First-principles data

monoclinic HoCrBr₆ in C2 by r2SCAN+U+rVV10 → NN Cr–Br separation 2.52 angstrom, NN Ho–Br separation 2.76 angstrom
tetragonal RhPt$_{12}$Ga$_{3}$ in P4/mmm by r2SCAN meta-GGA → NN Pt–Ga separation 2.74 angstrom, first-neighbor distance r(Pt–Pt) 2.75 angstrom, NN Rh–Pt separation 2.77 angstrom
monoclinic Y$_{3}$Au$_{3}$Ga$_{8}$ in C2/m by r2SCAN meta-GGA → NN Au–Ga separation 2.53 angstrom, first-neighbor distance r(Ga–Ga) 2.59 angstrom, NN Y–Ga separation 3.02 angstrom
monoclinic Ta$_{2}$PdPt$_{6}$ in C2/m by r2SCAN meta-GGA → first-neighbor distance r(Pt–Pt) 2.66 angstrom, NN Ta–Pt separation 2.71 angstrom, NN Pd–Pt separation 2.76 angstrom
orthorhombic Zr$_{3}$AlC in Cmcm by r2SCAN meta-GGA → NN Zr–C separation 2.30 angstrom, NN Zr–Al separation 2.93 angstrom
tetragonal Ti$_{4}$VGa$_{5}$ in P4/mmm by r2SCAN meta-GGA → NN V–Ga separation 2.74 angstrom, first-neighbor distance r(Ga–Ga) 2.77 angstrom, first-neighbor distance r(Ti–Ti) 2.77 angstrom
trigonal AcNiSbH in P3m1 by r2SCAN meta-GGA → NN Ni–H separation 1.56 angstrom, NN Ac–H separation 2.60 angstrom, NN Ni–Sb separation 2.60 angstrom
tetragonal Yb$_{3}$Ag$_{2}$ in P4/mbm by r2SCAN meta-GGA → first-neighbor distance r(Ag–Ag) 2.90 angstrom, NN Yb–Ag separation 3.12 angstrom